1. Ti3Ni4Ge4 in Immm, no. 71: MACE-MPA-0 (machine-learned potential) cell volume per atom 14.0 Å^3/atom
2. Cd2Zn2S3Te in P3m1, no. 156, selenium substituting for tellurium (SeTe) (next to 1 Cd and 3 Zn), 1 in 6: SevenNet-0 (machine-learned potential) energy of substitution -0.59 eV